Ge DB (Si3≡Ge•) near the relaxed-Si₀.₇₅Ge₀.₂₅(001)/SiO₂ interface, 0.6 Å into the Si0.75Ge0.25 from interface 2 by HISS (remark: one site in one model; the same calculation in HSE06 failed its lab check on Si and SiC) → transition level above valence band of Si0.75Ge0.25 (0/-1) 0.63 eV
a Si dangling bond (backed by one Ge, one O and one Si) with added O near the interface of HfO2/SiO2 on Si0.75Ge0.25(001) strained to Si, 0.6 Å into the Si0.75Ge0.25 from interface 1, the upper (001) face of Si0.75Ge0.25 against SiO2 by r2SCAN meta-GGA (remark: one site in one model; a lower structure may be missing; the passivant also bonds to other atoms; the defect moves or rebonds away from this site; the same calculation in HSE06 missed its lab check) → transition level above valence band of Si0.75Ge0.25 (+1/-1) 0.09 eV
V_Si near the interface of Si₀.₇₅Ge₀.₂₅ grown pseudomorphically on Si(001), 7.5 Å into the Si from interface 1, at a site bonded to 4 Si by HSE06 hybrid DFT (remark: one site in one model; this method missed its lab check) → transition level above valence band of Si0.75Ge0.25 (0/-1) 0.48 eV, transition level below conduction band of Si0.75Ge0.25 (0/-1) 0.44 eV, transition level above valence band of Si (0/-1) 0.74 eV, transition level below conduction band of Si (0/-1) 0.39 eV, transition level above valence band of Si0.75Ge0.25 (-1/-2) 0.62 eV, transition level below conduction band of Si0.75Ge0.25 (-1/-2) 0.30 eV